Within CCSD(T)//ωB97X-D3(BJ), the gas-phase ion-pair formation e⁻ + nPrNH2 → CH3CH2CHNH2⁺ + H⁻ + e⁻ (parent molecule: propylamine) (remark: not checked against measurements) is found to have a thermochemical threshold energy at 0 K of 8.73 eV.
Within r2SCAN-D4//ωB97X-D3(BJ), the reaction N₂F₂(g) + e⁻ → NF⁺(g) + NF(g) + 2e⁻ (parent molecule: difluorodiazene) is found to have a thermochemical threshold energy at 0 K of 16.13 eV.
Within B2GP-PLYP-D3(BJ)//ωB97X-D3(BJ), the gas-phase dissociative electron attachment e⁻ + AlH(NMe2) → AlH + NMe2⁻ (remark: not checked against measurements) is found to have a thermochemical threshold energy at 0 K of 2.09 eV.
Within r2SCAN-D4//ωB97X-D3(BJ), the gas-phase dissociative ionization e⁻ + HfCl4(NCMe) → HfCl4⁺ + MeCN + 2 e⁻ (NCMe: acetonitrile) (remark: not checked against measurements) is found to have a thermochemical threshold energy at 0 K of 11.93 eV.
the gas-phase ion-pair formation e⁻ + BCl2(OiPr) → BCl(OiPr)⁺ + Cl⁻ + e⁻ was studied in B2GP-PLYP-D3(BJ)//ωB97X-D3(BJ) (remark: not checked against measurements), where its thermochemical threshold energy at 0 K equals 7.76 eV.
Within ωB97M-V//ωB97X-D3(BJ), the reaction Ti(SH)₄(g) + e⁻ → Ti(SH)₃⁻(g) + SH(g) (remark: not checked against measurements; unsure, as CCSD(T) disagrees) is found to have a thermochemical threshold energy at 0 K of 0.87 eV.
the gas-phase dissociative ionization e⁻ + Si2Br6 → SiBr3SiBr2 + Br⁺ + 2 e⁻ (parent molecule: hexabromodisilane) was studied in PBE0-D3(BJ)//ωB97X-D3(BJ) (remark: not checked against measurements), where its thermochemical threshold energy at 0 K equals 15.46 eV.
the electron-induced dipolar dissociation of gaseous GaI₃ into I⁻ and GaI₂⁺ was studied in r2SCAN-D4//ωB97X-D3(BJ) (remark: not checked against measurements), where its thermochemical threshold energy at 0 K equals 7.23 eV.
the gas-phase ion-pair formation e⁻ + Ni(MeCp)(allyl) → Ni(MeCp)⁺ + allyl⁻ + e⁻ was studied in r2SCAN-D4//ωB97X-D3(BJ) (remark: not checked against measurements; the double hybrid and the other functionals disagree; a ground state's spin is unsure), where its thermochemical threshold energy at 0 K equals 9.60 eV.
Within r2SCAN-D4//ωB97X-D3(BJ), the gas-phase dissociative electron attachment e⁻ + PHMe2 → PHMe⁻ + CH3 (remark: not checked against measurements) is found to have a thermochemical threshold energy at 0 K of 2.05 eV.
the gas-phase dissociative electron attachment e⁻ + NHSiMe3 → (CH3)3SiN + H⁻ (parent molecule: trimethylsilylaminyl radical) was studied in PBE0-D3(BJ)//ωB97X-D3(BJ) (remark: not checked against measurements), where its thermochemical threshold energy at 0 K equals 3.42 eV.
the gas-phase dissociative ionization e⁻ + MoMeCl5 → MoMeCl4 + Cl⁺ + 2 e⁻ was studied in r2SCAN-D4//ωB97X-D3(BJ) (remark: not checked against measurements), where its thermochemical threshold energy at 0 K equals 14.59 eV.
the gas-phase electron-impact dissociative ionization In(NCO)₃ + e⁻ → NCO⁺ + In(NCO)₂ + 2e⁻ was studied in ωB97M-V//ωB97X-D3(BJ) (remark: not checked against measurements), where its thermochemical threshold energy at 0 K equals 15.21 eV.
Within B2GP-PLYP-D3(BJ)//ωB97X-D3(BJ), the gas-phase dissociative ionization e⁻ + ZnMe2(SMe2) → ZnMe2⁺ + Me2S + 2 e⁻ (remark: not checked against measurements) is found to have a thermochemical threshold energy at 0 K of 9.15 eV.
Within r2SCAN-D4//ωB97X-D3(BJ), the gas-phase dissociative ionization e⁻ + SiMe3(NEtMe) → SiMe2(NEtMe) + CH3⁺ + 2 e⁻ (remark: not checked against measurements) is found to have a thermochemical threshold energy at 0 K of 13.67 eV.
Within B2GP-PLYP-D3(BJ)//ωB97X-D3(BJ), the gas-phase dissociative ionization e⁻ + GaMe2(GeH3) → GaMe(GeH3)⁺ + CH3 + 2 e⁻ (remark: not checked against measurements) is found to have a thermochemical threshold energy at 0 K of 9.08 eV.
Within B2GP-PLYP-D3(BJ)//ωB97X-D3(BJ), Zn(SH)(g) + e⁻ → Zn(g) + SH⁻(g) (remark: not checked against measurements) is found to have a thermochemical threshold energy at 0 K of -0.98 eV.
the gas-phase dissociative ionization e⁻ + InH2(AsH3) → InH2 + AsH3⁺ + 2 e⁻ was studied in CCSD(T)//ωB97X-D3(BJ) (remark: not checked against measurements), where its thermochemical threshold energy at 0 K equals 9.94 eV.
the gas-phase dissociative electron attachment e⁻ + WI3 → WI2⁻ + I was studied in ωB97M-V//ωB97X-D3(BJ) (remark: not checked against measurements), where its thermochemical threshold energy at 0 K equals 0.59 eV.
Within PBE0-D3(BJ)//ωB97X-D3(BJ), the gas-phase ion-pair formation e⁻ + NiH(dmap) → NiH⁻ + dmap⁺ (rearranged) + e⁻ (dmap: 1-dimethylamino-2-propoxo) (remark: not checked against measurements; a ground state's spin is unsure) is found to have a thermochemical threshold energy at 0 K of 8.04 eV.
Within B2GP-PLYP-D3(BJ)//ωB97X-D3(BJ), the reaction IrCl₂Br₂(g) + e⁻ → IrClBr₂⁺(g) + Cl(g) + 2e⁻ (remark: not checked against measurements; a ground state's spin is unsure) is found to have a thermochemical threshold energy at 0 K of 11.43 eV.
Within r2SCAN-D4//ωB97X-D3(BJ), the gas-phase dissociative ionization e⁻ + ZrF(NH2) → ZrF⁺ + NH2 + 2 e⁻ (remark: not checked against measurements; a ground state's spin is unsure) is found to have a thermochemical threshold energy at 0 K of 10.96 eV.
Within PBE0-D3(BJ)//ωB97X-D3(BJ), the gas-phase dissociative electron attachment e⁻ + SiH(NH2) → SiH⁻ + NH2 (remark: not checked against measurements) is found to have a thermochemical threshold energy at 0 K of 3.06 eV.
Within ωB97M-V//ωB97X-D3(BJ), dissociative electron capture by gaseous MoO₂Cl to give MoO₂⁻ and atomic chlorine (remark: not checked against measurements) is found to have a thermochemical threshold energy at 0 K of 2.45 eV.